First-principles data

thallium gallium selenide (TlGaSe₂) [I4/mcm, no. 140], at the lattice parameters of TlInSe₂
functional: r²SCAN
remark: without LO-TO splitting
highest-frequency Γ mode without LO–TO splitting: 250 1/cm